CsRbAg2Se2 in P4mm was studied in PET-MAD-S 1.6 (machine-learned potential), where its formation enthalpy equals -0.78 eV/atom.
Li2Ba2ZrS5 in C2/m, no. 12 (+1% biaxial strain in the (001) plane) was studied in DFT (r2SCAN), where its E_strain equals 1.467 meV/atom and its average in-plane normal stress (+ tensile, − compressive) equals 0.988 GPa.
L12 Ni3Co in Pm-3m was studied in PBEsol+DMFT, where its max. long-lived d moment (PM state) equals 1.416 μB, its instantaneous d-shell moment (maximum over sites) equals 1.795 μB and its quasiparticle mass renormalisation equals 3.175.
Within SOGGA, ReAlPb in I4mm is found to have an elastic tensor component C44 of 122.8 GPa, a Poisson's ratio νH in the Hill approximation of 0.223, an aggregate compressional wave velocity VP of 4.595 km/s, a transverse elastic wave velocity in the polycrystal of 2.744 km/s and a Debye temperature from elastic constants of 350.2 K.
NaTaN2 in R-3m (at 10 GPa) was studied in GW (G0W0 from PBE), where its computed VBM–CBM gap equals 1.91 eV.
Within DFT (LDA), Mg2Cd2Se2TeS in P1, no. 1 is found to have a computed VBM–CBM gap of 1.54 eV.
Ba3Sc4O9 in R-3m was studied in DFT (r2SCAN), where its mean atomic volume equals 14.4 Å^3/atom.
Within r2SCAN+D3(BJ), WMo3SSe7 in P3m1 (at 1.5 GPa) is found to have a wavenumber of the lowest-lying optical phonon at the Brillouin zone centre (negative if imaginary) of 20.81 cm⁻¹.
Within PET-OMAD-S (machine-learned potential), anti-ThCr2Si2-type La2BiO2 (+1.12% shear strain between [001] and [100]) (remark: without LO-TO splitting) is found to have a highest-frequency Γ mode without LO–TO splitting of 449 cm⁻¹.
Mn2PtPd in P4/mmm was studied in SevenNet-0 (machine-learned potential) (remark: not the ground state), where its polycrystalline shear modulus in the Voigt-Reuss-Hill approximation equals 31.31 GPa, its VRH Young's modulus equals 88.19 GPa, its elastic tensor component C11 equals 219.3 GPa, its elastic tensor component C12 equals 99.72 GPa, its elastic tensor component C13 equals 156.0 GPa and its elastic tensor component C33 equals 188.1 GPa.
Within HSE03, Zr3CdC in Pm-3m, no. 221 is found to have a computed VBM–CBM gap of 0.00 eV.
Within Stillinger-Weber (force field), Zn5S2Te3 in Imm2, no. 44 is found to have a wavenumber of the lowest-lying optical phonon at the Brillouin zone centre (negative if imaginary) of 58.68 cm⁻¹.
Within Stillinger-Weber (force field), HgZnSeS in Cc, no. 9 (+2.4% uniaxial strain along [010], other dimensions held) is found to have an E_strain of 4.729 meV/atom and a uniaxial stress σ (positive in tension) of 2.598 GPa.
Within DFT (r2SCAN), La2PdZnAs2O2 in P-4m2 (+0.8% biaxial strain in the (110) plane) is found to have a N(E) within ~0.2 eV of EF of 0.446 states/eV per atom, an E_strain of 0.976 meV/atom and an average in-plane normal stress (+ tensile, − compressive) of 1.001 GPa.
Y2CuAgSn in Amm2, no. 38 was studied in PET-OMAD-S (machine-learned potential), where its formation enthalpy equals -0.50 eV/atom.
TiNb4 in R-3m, no. 166 was studied in r2SCAN+SOC, where its N(E) within ~0.2 eV of EF equals 1.404 states/eV per atom.